Calculated properties

| formula | space group | case | theory | remark | result |
|---|---|---|---|---|---|
| aqueous cleavage of the Si-O bond of Si(CH3)3-OSiH3 (a cluster model of a low-k organosilicate) by HO2⁻ (keeping its O-O bond) | - | extra explicit waters: 3, etchant: 1 M, mechanism: associative | PBE0-D3(BJ)/SMD//B3LYP-D4 | this method missed its lab check; the change with temperature is unreliable | log10 of the Eyring rate constant per bond (s⁻¹) at 80 °C and 1 M etchant 1.2 |
| dissociation of adsorbed SiIN(CH$_3$)$_2$ to adsorbed N(CH$_3$)$_2$ and SiI on Si-terminated TiSi(210) (lattice constants b < c < a) | - | - | harmonic transition-state theory on RPBE//rev-vdW-DF2 | - | 200 °C forward rate constant, log10(k/s⁻¹) 5.5; 300 °C forward rate constant, log10(k/s⁻¹) 6.9; 400 °C forward rate constant, log10(k/s⁻¹) 7.9; common logarithm of the rate constant of the back reaction in s⁻¹ per site, at 300 °C and unit coverages 11.2 |
| surface-bound N$_2$ on PtSi (011) in the b < a < c axis setting, Si-terminated | - | - | rev-vdW-DF2 | - | change in zero-point vibrational energy (ZPVE) upon adsorption 0.02 eV; net charge of the adsorbed species by Bader analysis -0.03 e; adsorption-induced work function change at a coverage of one adsorbate per 1.58 nm² -0.01 eV; maximum harmonic vibrational wavenumber of the adsorbate 2342 1/cm |
| clean W(110) | - | reaction HfCp(NMe2)3 → C11H22HfN3* + H* (by C-H scission; HfCp(NMe2)3 = (cyclopentadienyl)tris(dimethylamido)hafnium) at a full inhibitor layer of methanesulfonic acid (bound by MeSO3H → CH3SO3* + ½ H2; 6.1 per nm²), less one molecule per cell,, 1.48 nm² surface unit cell | r2SCAN+rVV10 | not checked against measurements; the inhibitors move aside, over an unknown barrier | adsorbed-product state energy with respect to the isolated reactants 1.23 eV |
| the reaction CH3OH* + Br* → CH3O* + HBr* on Mo(110) | - | - | optB88-vdW//rev-vdW-DF2 | not checked against measurements | ΔE of reaction with adsorbates at infinite separation 0.98 eV |
| 3C-SiC | - | Mn$_{Si}$, energetically preferred configuration in each charge state | HSE06 | not checked against measurements | relaxation volume ΔV$_{rel}$ of the 0 charge state 3.0 Å^3; biaxial strain coefficient of the defect formation energy ((001) plane, tensile positive), lowest value over all orientations, charge state 0 -100 meV/%; largest (most positive or least negative) strain derivative of the formation energy among defect orientations, (001) biaxial tension, q = 0 26 meV/%; dE_f/dε for uniaxial stress ∥ [110] (ε > 0 in tension, q = 0, min. over orientations) -53 meV/%; dE_f/dε for uniaxial stress ∥ [110] (ε > 0 in tension, q = 0, max. over orientations) 14 meV/% |
| Pbcn ZrO$_2$ (100) slab in vacuum (6 cation layers) | - | Miller indices referred to a 5.0 × 5.6 × 5.2 Å cell, 1 H$_2$O adsorbed per 29 Å² surface cell on each side | r2SCAN+rVV10 | not checked against measurements; the Pbcn crystal isn't quite a minimum | average bond distance in metal layer 1 counting inward from the surface (mean of top and bottom) 2.101 angstrom; average bond distance in metal layer 2 counting inward from the surface (mean of top and bottom) 2.132 angstrom; average bond distance in metal layer 3 counting inward from the surface (mean of top and bottom) 2.121 angstrom |
| Y3Zn11 | Immm | r2SCAN structure, axes a < b < c | LAK + Boltzmann transport with a constant relaxation time | the same calculation in r2SCAN missed its lab check on Hall coefficients for a constant mean free path; a component's sign depends on the scattering that is assumed | ordinary Hall effect (OHE) coefficient in a weak a-axis magnetic field at 295 K (negative for electrons) 1.62 ×10⁻¹⁰ m³/C; ordinary low-field Hall coefficient R$_H$ for B ∥ b at 295 K (negative for electrons) -0.524 ×10⁻¹⁰ m³/C; low-field ordinary Hall coefficient R$_H$ at 295 K for B ∥ c 1.80 ×10⁻¹⁰ m³/C; ordinary Hall coefficient R$_0$ in the weak-field limit at 295 K, averaged over directions (negative for electron-like carriers) 0.967 ×10⁻¹⁰ m³/C |
| amorphous InGaZnO$_4$ (a-InGaZnO$_4$) | - | O atom (bonded to 1 In and 2 Ga; 2.76 Å from the defect) at interstitial H (charge -1; as H on metal; nearest metals Zn at 1.7 Å, Ga at 1.9 Å, In at 3.0 Å, In at 3.3 Å and Zn at 3.4 Å) | LAK on r2SCAN geometries | such values missed their lab check; a learned potential made the glass; usually not the lowest form at this charge | electric quadrupole coupling constant C_Q of the O-17 nucleus 5.49 MHz |
| adsorbate-free monoclinic HfO$_2$($\bar{1}$11) | - | one impact of a neutral 25 eV Ar atom, projectile launched perpendicular to the surface, aimed to miss oxygen 1.2 Å deep by 0.80 Å and hafnium 1.2 Å deep by 1.59 Å, 0 K substrate, depths taken from the highest host atom, negative above it | r2SCAN molecular dynamics | one trajectory, not a mean | potential energy change at 218 fs 9.45 eV; potential energy change at 260 fs 8.72 eV |
| gas-phase reaction CH3F → CH2F + H | - | - | a collision-limit estimate on ωB97M(2)//PBE0-D3(BJ) | not checked against measurements | log10 of an upper bound on the high-pressure rate constant in s⁻¹ at 200 °C -29.6; log10 of an upper bound on the high-pressure rate constant in s⁻¹ at 300 °C -21.4; log10 of an upper bound on the high-pressure rate constant in s⁻¹ at 400 °C -15.6 |
| AlMe2Cl adsorbed on hydroxylated β-Ga2O3(010), with 5.8 terminal OH and 5.8 bridging OH per nm² | - | molecular adsorption, coverage 0.73 nm⁻² | RPA+rSE@PBEsol//r2SCAN+rVV10 | not checked against measurements; counts from the monomer, though the vapour can be largely dimers | adsorption energy, defined as E(adsorbate/surface) − E(surface) − E(free adsorbate) -1.95 eV |
| amorphous Hf2Si | - | melt-quenched | LDA on PBEsol geometries | not fully relaxed; a learned potential made the glass | density of states at the Fermi level 0.75 states/(eV atom); energy above the I4/mcm crystal 0.310 eV/atom |
| amorphous In-Ga-Zn oxide (In:Ga:Zn = 4:2:3) | - | In atom (bonded to 5 O; 3.87 Å from the defect) at an O vacancy (charge 0; the missing O was bonded to 4 In; nearest metals In at 2.2 Å, In at 2.2 Å, In at 2.4 Å, In at 2.4 Å and In at 3.1 Å) | LAK on r2SCAN geometries | such values missed their lab check, which had only other elements; a learned potential made the glass | ¹¹⁵In C_Q 254 MHz |
| amorphous In-Ga-Zn oxide (In:Ga:Zn = 3:2:1) | - | In atom (bonded to 6 O at 2.06 to 2.41 Å) (the lower in coupling of 2 such), defect-free, quenched sample 2 | r2SCAN with semicore states | such values missed their lab check, which had only other elements; a learned potential made the glass | ¹¹⁵In C_Q -238 MHz |
| Zr5Al3C | P63/mcm | r2SCAN structure | PBEsol | - | Fermi velocity averaged over the Fermi surface 3.75 ×10⁵ m/s |